Computed values

Compound	Symmetry	Method	Mean atomic volume [Å³ per atom]
La2RhPt6B	R-3m	r2SCAN meta-GGA	18.6
La2ThRe2N6	I4/mmm	r2SCAN meta-GGA	14.0
K2SrHgCl6	R3	r2SCAN+rVV10	30.0
Y2Ru3Al	P63/mmc	r2SCAN meta-GGA	18.0
K2MgNiF6	P4/mmm	r2SCAN+U	12.8
Zr3Ni2Ge4	C2/m	r2SCAN meta-GGA	16.4
C28H40NiO2P2	P-1	r2SCAN+rVV10	9.1
MoMn2GeN	P4/mmm	r2SCAN meta-GGA	12.7
YbCd(OH)2Cl2	P3m1	r2SCAN+rVV10	15.3
LaCu2Zn5	Immm	r2SCAN meta-GGA	16.8
MgVP2O7	P21/c	r2SCAN+U	11.2
BaMnSn2Se4	Cmcm	r2SCAN+rVV10	28.3